First-principles data

formula & system & theory & remark & initial-state O 1s core-level shift (CLS) from the mean O binding energy in the defect-free film [eV] & change in the atom's initial-state O 1s binding energy on introducing the defect [eV] \\
\hline
amorphous InGaZnO_x (In/Ga/Zn molar ratio 3/2/1) & O atom (bonded to 2 In and 1 Zn; 3.61 Å from the defect) at interstitial H (charge +1; as a hydroxyl; nearest metals Zn at 2.4 Å, In at 2.5 Å, Zn at 2.5 Å, Ga at 2.6 Å and Zn at 2.7 Å) & r2SCAN meta-GGA & not checked against measurements; a learned potential made the glass; without the cell's charged background, about 0.2 eV higher per unit of positive charge; with the core hole its sign may differ & 0.00 & 0.18 \\
a-Ga-Zn-O (cation ratio Ga:Zn = 5:1) & O atom (bonded to 2 Ga and 1 Zn; 2.72 Å from the defect) at two interstitial H from a split H2 (charge 0; as one H on metal and a hydroxyl; the metals nearest to either H are Ga at 1.6 Å, Ga at 2.4 Å, Ga at 2.5 Å, Zn at 2.8 Å and Ga at 3.0 Å) & r2SCAN meta-GGA & not checked against measurements; a learned potential made the glass; with the core hole its sign may differ & 0.25 & 0.07 \\